{"formula": "Zr2Pt2AlSb", "sg": "I-42d", "case": "at 300 K", "xc": "r2SCAN", "size of cubic forces relative to harmonic forces in per cent for classical thermal motion": 13, "percentage contribution of four-phonon processes to the scattering of heat-carrying phonons": 3, "coherences' conductivity κC as a percentage of total lattice thermal conductivity": 3}
{"formula": "ZnBeS2", "sg": "#122", "case": "at 600 K", "xc": "r2SCAN", "size of cubic forces relative to harmonic forces in per cent for classical thermal motion": 25, "percentage contribution of four-phonon processes to the scattering of heat-carrying phonons": 13, "coherences' conductivity κC as a percentage of total lattice thermal conductivity": 2}
{"formula": "Ni2MnPtO8", "sg": "#10", "case": "at 600 K", "xc": "r2SCAN+U", "size of cubic forces relative to harmonic forces in per cent for classical thermal motion": 20, "percentage contribution of four-phonon processes to the scattering of heat-carrying phonons": 7, "coherences' conductivity κC as a percentage of total lattice thermal conductivity": 7}
{"formula": "Ba4Te3S", "sg": "#47", "case": "at 300 K", "xc": "r2SCAN+rVV10", "size of cubic forces relative to harmonic forces in per cent for classical thermal motion": 20, "percentage contribution of four-phonon processes to the scattering of heat-carrying phonons": 21, "coherences' conductivity κC as a percentage of total lattice thermal conductivity": 9}
{"formula": "half-Heusler TiCoAs", "case": "at 300 K", "xc": "r2SCAN", "size of cubic forces relative to harmonic forces in per cent for classical thermal motion": 12, "percentage contribution of four-phonon processes to the scattering of heat-carrying phonons": 6, "coherences' conductivity κC as a percentage of total lattice thermal conductivity": 0.00}
{"formula": "Y4GeTe4", "sg": "#12", "case": "at 600 K", "xc": "r2SCAN+rVV10", "size of cubic forces relative to harmonic forces in per cent for classical thermal motion": 25, "percentage contribution of four-phonon processes to the scattering of heat-carrying phonons": 10, "coherences' conductivity κC as a percentage of total lattice thermal conductivity": 6}
{"formula": "MgIn2(BO3)2", "sg": "#2", "case": "at 300 K", "xc": "r2SCAN", "size of cubic forces relative to harmonic forces in per cent for classical thermal motion": 14, "percentage contribution of four-phonon processes to the scattering of heat-carrying phonons": 8, "coherences' conductivity κC as a percentage of total lattice thermal conductivity": 7}
{"formula": "Y2NiTiO6", "sg": "#14", "case": "at 300 K", "xc": "r2SCAN+U", "size of cubic forces relative to harmonic forces in per cent for classical thermal motion": 14, "percentage contribution of four-phonon processes to the scattering of heat-carrying phonons": 7, "coherences' conductivity κC as a percentage of total lattice thermal conductivity": 9}
{"formula": "PtTe", "sg": "#166", "case": "at 300 K", "xc": "r2SCAN+rVV10", "size of cubic forces relative to harmonic forces in per cent for classical thermal motion": 21, "percentage contribution of four-phonon processes to the scattering of heat-carrying phonons": 7, "coherences' conductivity κC as a percentage of total lattice thermal conductivity": 1}
{"formula": "ZrCuSiAs-type LaZnAsO", "sg": "P4/nmm", "case": "at 300 K", "xc": "r2SCAN", "size of cubic forces relative to harmonic forces in per cent for classical thermal motion": 18, "percentage contribution of four-phonon processes to the scattering of heat-carrying phonons": 7, "coherences' conductivity κC as a percentage of total lattice thermal conductivity": 3}
{"formula": "CuGeO3", "sg": "C2/m", "case": "at 300 K", "xc": "r2SCAN+rVV10", "size of cubic forces relative to harmonic forces in per cent for classical thermal motion": 17, "percentage contribution of four-phonon processes to the scattering of heat-carrying phonons": 6, "coherences' conductivity κC as a percentage of total lattice thermal conductivity": 2}
{"formula": "MgZnF4", "sg": "#30", "case": "at 300 K", "xc": "r2SCAN", "size of cubic forces relative to harmonic forces in per cent for classical thermal motion": 21, "percentage contribution of four-phonon processes to the scattering of heat-carrying phonons": 6, "coherences' conductivity κC as a percentage of total lattice thermal conductivity": 9}
{"formula": "MgInGaSe4", "sg": "#82", "case": "at 300 K", "xc": "r2SCAN+rVV10", "size of cubic forces relative to harmonic forces in per cent for classical thermal motion": 19, "percentage contribution of four-phonon processes to the scattering of heat-carrying phonons": 9, "coherences' conductivity κC as a percentage of total lattice thermal conductivity": 1}
{"formula": "SrCa2BiN", "sg": "#123", "case": "at 300 K", "xc": "r2SCAN+rVV10", "size of cubic forces relative to harmonic forces in per cent for classical thermal motion": 14, "percentage contribution of four-phonon processes to the scattering of heat-carrying phonons": 10, "coherences' conductivity κC as a percentage of total lattice thermal conductivity": 3}
{"formula": "TaW", "sg": "#227", "case": "at 600 K", "xc": "r2SCAN", "size of cubic forces relative to harmonic forces in per cent for classical thermal motion": 11, "percentage contribution of four-phonon processes to the scattering of heat-carrying phonons": 19, "coherences' conductivity κC as a percentage of total lattice thermal conductivity": 0.00}
{"formula": "MgPTe3", "sg": "C2/m", "case": "at 300 K", "xc": "r2SCAN+rVV10", "size of cubic forces relative to harmonic forces in per cent for classical thermal motion": 19, "percentage contribution of four-phonon processes to the scattering of heat-carrying phonons": 14, "coherences' conductivity κC as a percentage of total lattice thermal conductivity": 4}
{"formula": "ZnV2Te2O10", "sg": "#2", "case": "at 300 K", "xc": "r2SCAN", "size of cubic forces relative to harmonic forces in per cent for classical thermal motion": 14, "percentage contribution of four-phonon processes to the scattering of heat-carrying phonons": 9, "coherences' conductivity κC as a percentage of total lattice thermal conductivity": 15}
{"formula": "BaAgBiS3", "sg": "#11", "case": "at 300 K", "xc": "r2SCAN+rVV10", "size of cubic forces relative to harmonic forces in per cent for classical thermal motion": 23, "percentage contribution of four-phonon processes to the scattering of heat-carrying phonons": 15, "coherences' conductivity κC as a percentage of total lattice thermal conductivity": 22}
{"formula": "AgPtRhO4", "sg": "Imma", "case": "at 600 K", "xc": "r2SCAN", "size of cubic forces relative to harmonic forces in per cent for classical thermal motion": 19, "percentage contribution of four-phonon processes to the scattering of heat-carrying phonons": 12, "coherences' conductivity κC as a percentage of total lattice thermal conductivity": 13}
{"formula": "ZnNiMnF6", "sg": "#163", "case": "at 300 K", "xc": "r2SCAN+U", "size of cubic forces relative to harmonic forces in per cent for classical thermal motion": 22, "percentage contribution of four-phonon processes to the scattering of heat-carrying phonons": 7, "coherences' conductivity κC as a percentage of total lattice thermal conductivity": 10}
{"formula": "Sm2ThS5", "sg": "#62", "case": "at 600 K", "xc": "r2SCAN", "size of cubic forces relative to harmonic forces in per cent for classical thermal motion": 22, "percentage contribution of four-phonon processes to the scattering of heat-carrying phonons": 9, "coherences' conductivity κC as a percentage of total lattice thermal conductivity": 29}
{"formula": "MnZr2TaO8", "sg": "#12", "case": "at 300 K", "xc": "r2SCAN+U", "size of cubic forces relative to harmonic forces in per cent for classical thermal motion": 15, "percentage contribution of four-phonon processes to the scattering of heat-carrying phonons": 10, "coherences' conductivity κC as a percentage of total lattice thermal conductivity": 7}
{"formula": "In4As3P", "sg": "#215", "case": "at 300 K", "xc": "r2SCAN+rVV10", "size of cubic forces relative to harmonic forces in per cent for classical thermal motion": 18, "percentage contribution of four-phonon processes to the scattering of heat-carrying phonons": 34, "coherences' conductivity κC as a percentage of total lattice thermal conductivity": 1}
{"formula": "YCuZnP2", "sg": "#156", "case": "at 600 K", "xc": "r2SCAN", "size of cubic forces relative to harmonic forces in per cent for classical thermal motion": 28, "percentage contribution of four-phonon processes to the scattering of heat-carrying phonons": 33, "coherences' conductivity κC as a percentage of total lattice thermal conductivity": 7}